Simulation summary

| formula | symmetry | case | lab value | theory | work function Φ [eV] |
|---|---|---|---|---|---|
| CaScMg6 | P-6m2 | (10-11) surface, ending in 2 Mg over 2 Mg and CaMg | - | DFT-r2SCAN | 3.51 |
| iron aluminum silicide Fe3Al9Si | P6_3/mmc | (0001) surface, outermost layer Si, subsurface 3 Al | - | DFT-r2SCAN | 4.54 |
| tungsten nitride WN | Cm | (20-1) surface, outermost layer W, subsurface W and N | WN (phase not stated): work function 5 eV (capacitor top electrode material) | DFT-r2SCAN | 4.92 |
| calcium nickel germanide Ca4Ni4Ge3 | Cmcm | (001) surface, outermost layer Ca, subsurface Ni | - | DFT-r2SCAN | 2.78 |
| Yb-Pd-Pb compound YbPdPb | P-62m | (10-10) surface, outermost layer YbPdPb, subsurface Pb | - | DFT-r2SCAN | 3.77 |
| strontium copper zinc arsenide Sr3Cu2Zn2As4 | P-3m1 | (10-11) surface, outermost layer Sr (out of SrAs), subsurface Cu, As (out of SrAs) and As | - | DFT-r2SCAN | 2.47 |
| Y-Zn-Al compound Y3Zn3Al2 | Cmcm | (100) surface, outermost layer Y3Zn3Al2, subsurface Y3Zn3Al2 | - | DFT-r2SCAN | 3.71 |
| Y3Au2 | P4/mbm | (110) surface, ending in Y over Au | - | DFT-r2SCAN | 3.36 |
| lanthanum zirconium nickel germanide LaZrNi2Ge2 | P-3m1 | (10-10) surface, outermost layer NiGe, subsurface LaZr | - | DFT-r2SCAN | 4.35 |
| Ti3Pt4Bi2Sb2 | I-42m | (110) surface, ending in TiPt2Sb2 over Pt | - | DFT-r2SCAN | 4.43 |
| yttrium manganese silicide YMnSi | P4/nmm | (001) surface, outermost layer Y, subsurface Si | - | DFT-r2SCAN | 2.68 |
| strontium rhodium tin antimonide Sr2Rh4Sn3Sb | P-4m2 | (001) surface, outermost layer half a plane of Sr, subsurface Rh | - | DFT-r2SCAN | 2.45 |
| palladium sulfide Pd16S7 | I-43m | (100) surface, outermost layer 2 S (out of 3 S), subsurface 2 Pd | - | DFT-r2SCAN | 5.34 |
| Ba-Pt-In-Sn compound BaPt2InSn | P2_1/m | (001) surface, outermost layer Sn, subsurface 2 Pt | - | DFT-r2SCAN | 4.59 |
| Y-Ni-In compound Y3Ni2In3 | P-62m | (11-20) surface, outermost layer 2 Y, subsurface In | - | DFT-r2SCAN | 3.38 |
| Sc-Ti-Fe compound ScTiFe4 | F-43m | (110) surface, outermost layer ScTiFe2, subsurface 2 Fe | - | DFT-r2SCAN | 3.64 |
| chromium niobium sulfide CrNb4S8 | P6_3/mmc | (0001) surface, outermost layer Cr, subsurface 4 S | - | DFT-r2SCAN | 3.42 |
| titanium indium nitride Ti4InN | Cmcm | (010) surface, outermost layer 2 Ti, subsurface TiInN | - | DFT-r2SCAN | 3.64 |
| strontium iron ruthenium oxide Sr3Fe2RuO9 | P-3m1 | (0001) surface, outermost layer SrO3, subsurface Ru | - | DFT-r2SCAN | 4.30 |
| La-Rh-Sn compound LaRhSn2 | Cmcm | (010) surface, outermost layer Sn, subsurface La | - | DFT-r2SCAN | 4.46 |
| RhSbS(210) surface | P2_13 | outermost layer 2 Sb, subsurface 2 Rh | - | DFT-r2SCAN | 4.77 |
| copper zirconium telluride Cu2ZrTe3 | C2/m | (100) surface, outermost layer Cu, subsurface Te | - | r2SCAN+rVV10 | 4.50 |
| EuAuIn2 | Cmcm | (001) surface, ending in In over EuAu | - | DFT-r2SCAN | 3.93 |
| Rb(100) surface | Im-3m | outermost layer Rb, subsurface Rb | Rb (Im-3m): work function 2.1 eV (photoelectric, photocathode table) | DFT-r2SCAN | 2.03 |